Computed values

La2CoSn (space group R3m, No. 160)
functional: r²SCAN
volume per atom: 25.5 A^3/atom

Sr2ZnBi2 (space group Cmc21)
functional: r²SCAN
volume per atom: 34.1 A^3/atom

aluminum arsenate (AlAsO4) (space group P3_121, No. 152)
functional: r2SCAN+D4
formation energy: -2.20 eV per atom
experiment: formation enthalpy = -1431.1 kJ/mol, or -2.4721 eV/atom (298.15 K)

ordered MnHgSe0.5Te1.5 (space group P3m1, No. 156)
functional: PBEsol+SOC
remark: not the ground state
DOS near E_F (about ±0.2 eV): 0.110 states/eV per atom
largest on-site spin moment: 4.294 μ_B
maximum magnitude of the site-projected orbital moment: 0.026 μ_B